{"compound": "Rb3MoBr6", "space_group": "R-3c", "method": "r²SCAN+rVV10", "density [g/cm³]": 3.89, "decomposition energy ΔE_d (compound minus competing phases) [meV atom⁻¹]": 13, "atomisation energy per atom [eV/atom]": 3.26}
{"compound": "Cs2AlBr5", "space_group": "I4/mcm, no. 140", "method": "r²SCAN+rVV10", "net magnetic moment μ [μB/atom]": 0.00}
{"compound": "Mn2O3", "space_group": "C2/m, no. 12", "measured": "Mn2O3 (ζ, perovskite, P-1): band gap = 0.45 eV (direct)", "method": "r²SCAN+U+rVV10", "computed bandgap energy [eV]": 1.33}
{"compound": "CoSiTe3", "space_group": "R-3", "method": "HSE06", "computed lowest direct bandgap [eV]": 1.42}
{"compound": "P2H4S", "space_group": "Cmcm, no. 63", "method": "r²SCAN+D4", "density [g/cm³]": 1.52, "decomposition energy ΔE_d (compound minus competing phases) [meV atom⁻¹]": 32}
{"compound": "AgBe2BS4", "space_group": "I-42m, no. 121", "method": "HSEsol", "computed lowest direct bandgap [eV]": 3.42, "density [g/cm³]": 3.68}
{"compound": "CdI2-type VI2", "method": "r²SCAN+U", "remark": "the magnetic order is undecided", "highest magnetic moment on any atom [Bohr magnetons]": 2.73, "magnetic polarization J [T]": 0.33, "energy of the lowest non-ferromagnetic order relative to the ferromagnetic state [meV per magnetic atom]": 0.0}
{"compound": "La2ThFeSb6", "space_group": "C2, no. 5", "method": "r²SCAN", "net magnetic moment μ [μB/atom]": 0.00}
{"compound": "CsSCN", "space_group": "Pnma, no. 62", "method": "r²SCAN+rVV10", "computed bandgap energy [eV]": 4.66}
{"compound": "MnNi8Sb", "space_group": "P4/m, no. 83", "method": "PBE", "net magnetic moment μ [μB/atom]": 0.00}
{"compound": "NaNiMnO4", "space_group": "P21/m, no. 11", "method": "r²SCAN", "highest magnetic moment on any atom [Bohr magnetons]": 2.48, "magnetic polarization J [T]": 0.30, "energy of the lowest non-ferromagnetic order relative to the ferromagnetic state [meV per magnetic atom]": -49}
{"compound": "Sr3SnTeS7", "space_group": "P63, no. 173", "method": "r²SCANh", "computed lowest direct bandgap [eV]": 3.57, "computed electronic band gap E_g with SOC included [eV]": 3.43, "density [g/cm³]": 3.53, "decomposition energy ΔE_d (compound minus competing phases) [meV atom⁻¹]": 32}
{"compound": "LuAlCl6", "space_group": "R3, no. 146", "method": "DD-r²SCANH with spin-orbit coupling", "computed bandgap energy [eV]": 8.00}
{"compound": "KZn(BH4)3", "space_group": "R3", "method": "r²SCAN", "ΔH_f [eV/atom]": -0.20}
{"compound": "CuCdBS3", "space_group": "Cc, no. 9", "method": "HSEsol", "net magnetic moment μ [μB/atom]": 0.00}
{"compound": "Nd2TeS2", "space_group": "P-3m1, no. 164", "method": "PBE", "remark": "4f moments left out", "net magnetic moment μ [μB/atom]": 0.00}
{"compound": "H4S3Br2", "space_group": "C2, no. 5", "method": "rev-vdW-DF2", "net magnetic moment μ [μB/atom]": 0.00}
{"compound": "ZnMoN2", "space_group": "P63/mmc, no. 194", "method": "HSE06", "computed lowest direct bandgap [eV]": 2.36}
{"compound": "CuMnP2O7", "space_group": "C2, no. 5", "method": "r²SCAN+U", "computed lowest direct bandgap [eV]": 0.55}
{"compound": "CrIrO4", "space_group": "Pmmm", "method": "r²SCAN", "atomic volume [Å^3/atom]": 10.1}
{"compound": "BeThF6", "space_group": "I-4", "method": "r²SCAN", "ΔH_f [eV/atom]": -4.03}
{"compound": "Na2(N3)F", "space_group": "C2/c, no. 15", "method": "r²SCAN", "atomic volume [Å^3/atom]": 13.0}
{"compound": "BiCdTe2Br", "space_group": "C2/m, no. 12", "method": "r²SCAN+rVV10", "ΔH_f [eV/atom]": -0.49}
{"compound": "PuBC", "space_group": "Cmcm, no. 63", "method": "PBE", "computed bandgap energy [eV]": 0.00}
{"compound": "Zn2Mn2TeO8", "space_group": "C2/m", "method": "r²SCAN", "highest magnetic moment on any atom [Bohr magnetons]": 3.24, "magnetic polarization J [T]": 0.00, "energy of the lowest non-ferromagnetic order relative to the ferromagnetic state [meV per magnetic atom]": -4}
{"compound": "Na5CoO4", "space_group": "C2", "method": "r²SCAN", "net magnetic moment μ [μB/atom]": 0.00}
{"compound": "K4SrU3O12", "space_group": "Im-3m, no. 229", "method": "r²SCAN", "shear modulus [GPa]": 49, "Young's modulus [GPa]": 126}
{"compound": "La3Ir5Si", "space_group": "P-3m1, no. 164", "method": "PBE", "net magnetic moment μ [μB/atom]": 0.00}
{"compound": "Rb2HfF6", "space_group": "P-3m1, no. 164", "method": "PBE0", "net magnetic moment μ [μB/atom]": 0.00}
{"compound": "LiAl(CN2)2", "space_group": "C2/c, no. 15", "method": "r²SCAN, on the structure from r²SCAN", "electronic contribution to the dielectric constant (r2SCAN)": 3.46}
{"compound": "Cs4KGdO4", "space_group": "R3, no. 146", "method": "PBE", "net magnetic moment μ [μB/atom]": 0.70}
{"compound": "NaSi2BO6", "space_group": "C2", "method": "r²SCAN", "high-frequency relative permittivity": 2.38, "minimum optical phonon frequency at q = 0 [cm^-1]": 43, "highest Γ-point phonon frequency including LO–TO splitting [cm^-1]": 1213}